We ran PBE on Ag<sub>3</sub>O<sub>4</sub> (space group P2<sub>1</sub>/c, monoclinic) and found that its closest atom–atom distance is 2.058 Å.
We ran PBEsol on ordered Hf<sub>0.5</sub>Zr<sub>0.5</sub>O<sub>2</sub> (space group Pc, monoclinic) and found that its closest atom–atom distance is 2.025 Å.
When ordered W<sub>0.5</sub>Mo<sub>0.5</sub>Si<sub>2</sub> (space group C2/m, monoclinic) is calculated with PBEsol, the closest atom–atom distance is 2.580 Å.
We ran PBEsol on Al<sub>2</sub>GaInSb<sub>4</sub> (space group Cm, monoclinic) and found that its closest atom–atom distance is 2.631 Å.
When AlAs<sub>3</sub>GaIn<sub>3</sub>N<sub>2</sub> (space group Cm, monoclinic) is calculated with PBE, the closest atom–atom distance is 1.897 Å.
We ran PBEsol on CdAl2SnSb4 (space group Cm) and found that its closest atom–atom distance is 2.647 Å.
We ran r²SCAN on an AlGaS<sub>3</sub>(001) slab (space group C2/m, monoclinic) (20.3 Å thick film) (remark: doubtful) and found that its closest atom–atom distance is 2.217 Å.
We ran PBE on TaWGe2Si2 (space group C2/m) and found that its closest atom–atom distance is 2.704 Å.
We ran r²SCAN on GeMoSi<sub>5</sub>W<sub>2</sub> (space group Cm, monoclinic) and found that its closest atom–atom distance is 2.575 Å.
When LuNbO4 (space group P21) is calculated with PBE, the closest atom–atom distance is 1.909 Å.
When CoPdSi<sub>2</sub> (space group P2<sub>1</sub>, monoclinic) is calculated with PBE, the closest atom–atom distance is 2.364 Å.
When Al<sub>2</sub>AsGa<sub>2</sub>N<sub>3</sub> (space group Cm, monoclinic) is calculated with PBE, the closest atom–atom distance is 1.910 Å.
When Cd2V2O7 (space group C2/m) is calculated with PBE, the closest atom–atom distance is 1.710 Å.
We ran PBEsol on Mg2MnB6 (space group C2/m) and found that its closest atom–atom distance is 1.716 Å.
When SnPbSTe (space group Cm) is calculated with PBE, the closest atom–atom distance is 2.879 Å.
When FeNi<sub>2</sub>Pd<sub>2</sub>Pt (space group C2, monoclinic) is calculated with PBEsol, the closest atom–atom distance is 2.596 Å.
We ran PBEsol on InGa5As6 (space group Cm) and found that its closest atom–atom distance is 2.450 Å.
We ran PBE on BiSb3SeTe5 (space group Cm) and found that its closest atom–atom distance is 2.767 Å.
We ran PBEsol on As<sub>4</sub>HfMo (space group Cm, monoclinic) and found that its closest atom–atom distance is 2.455 Å.
When beta-Ga2O3 (space group C2/m) is calculated with r²SCAN, the closest atom–atom distance is 1.834 Å.
When CoCu (space group C2/m, monoclinic) is calculated with PBEsol, the closest atom–atom distance is 2.407 Å.
When GaO<sub>3</sub>Sc (space group C2/m, monoclinic) is calculated with PBE, the closest atom–atom distance is 1.858 Å.
When CrO<sub>4</sub>Pb (space group P2<sub>1</sub>/c, monoclinic) is calculated with PBEsol, the closest atom–atom distance is 1.642 Å.
We ran PBEsol on ordered Zr<sub>0.5</sub>Ti<sub>0.5</sub>O<sub>2</sub> (space group P2<sub>1</sub>/m, monoclinic) and found that its closest atom–atom distance is 1.743 Å.